Computed values

According to DFT-r2SCAN, Zr2Se3 [C2/m] has a net magnetization of 0.00 μ_B/atom.
According to PBE0, monoclinic Na2AlSn(PO4)3 [Cc] has a high-frequency dielectric constant ε∞ of 2.49, a min. optical phonon freq. (Γ point) of 82 1/cm and a maximum phonon frequency ω_max at Γ (with NAC) of 1273 1/cm.